At the transition-state theory on optB88-vdW//r2SCAN+rVV10 level, the reaction [CHO2]* + HfCl4 → Cl* + [CHO2]HfCl3 at a full inhibitor layer of HCOOH (bound by HCOOH + OH* → CHO2* + H2O; 4.1 per nm²) on amorphous SiO2 with 4.1 OH per nm² (1.45 nm² cell, gas at 10 Pa) (remark: not checked against measurements; from a constrained structure, not a true saddle; one patch of a glass that a learned potential made; the slab has a lower form; with estimated vibrations) shows a log10 of the net rate per site in s⁻¹, ignoring competing reactions (150 °C) of -2.7, a log10 of the net rate per site in s⁻¹, ignoring competing reactions (250 °C) of -1.3 and a log10 of the net rate per site in s⁻¹, ignoring competing reactions (350 °C) of -1.2.

At the transition-state theory on HSE06-D3(BJ)//r2SCAN+rVV10 level, the reaction [C6H5N]H* + Ru(EtCp)2 → [C6H5N]Ru(EtCp)* + EtCpH (Ru(EtCp)2 = bis(ethylcyclopentadienyl)ruthenium) at a full inhibitor layer of aniline (bound by aniline + OH* → C6H6N* + H2O; 4.2 per nm²), less one molecule per cell, on amorphous HfO2 with 6.7 OH/nm² (1.19 nm² cell, gas at 10 Pa) (remark: not checked against measurements; one patch of a glass that a learned potential made; with estimated vibrations) shows a log10 of the net rate per site in s⁻¹, ignoring competing reactions (150 °C) of -28.6, a log10 of the net rate per site in s⁻¹, ignoring competing reactions (250 °C) of -23.5 and a log10 of the net rate per site in s⁻¹, ignoring competing reactions (350 °C) of -20.0.